First-principles data

SevenNet-0 (machine-learned potential) gives Mg₂S₄Sn [I-42m] (+2.4% equibiaxial strain in (100)) a cell volume per atom of 26.2 Å3/atom.